First-principles data

NiZnTe (nickel zinc telluride) (space group P4/nmm, tetragonal) by DFT (r2SCAN) → formation energy from the elements -0.11 eV atom⁻¹